Calculated properties

Crystal  Symmetry  Method  Atomic volume [Å3/atom]
CrPdPt3 intermetallic  Cm, no. 8  DFT (r2SCAN)  15.0